## tetragonal TiVCo₄Sn₂ (space group No. 123), (1+1) SL
PET-OMat-S (machine-learned potential) results
compression modulus: 166 GPa